Simulation summary

## InGaZnO4 (P2/m), Ga on Zn's site next to interstitial H, an ordered alloy
HSE06 results
net spin moment (charge +2): 0 μB